Computed values

RuO4 adsorbed on non-crystalline SiO2 after drying, with strained, exposed Si atoms and 1.4 free OH per square nanometre, coverage 0.69 per nm², intact
functional: r²SCAN+rVV10
remark: one small patch, and a learned potential made the glass; the surface is metastable, as it has a lower form
shortest bond length between an Ru atom of the adsorbate and an O atom of the surface: 2.29 angstrom
shortest bond length between an O atom of the adsorbate and an Si atom of the surface: 1.75 angstrom
largest Ru-O bond length change upon adsorption: 0.122 angstrom